First-principles data

According to PBE, a sheet of TaMoS4 has a DOS near E<sub>F</sub> (about ±0.2 eV) of 0.442 states/eV per atom.
At the MACE-MPA-0 (machine-learned potential) level, ZrHfSr<sub>2</sub>O<sub>6</sub> (space group P4/m) shows a ΔE<sub>f</sub> of -3.5 eV/atom.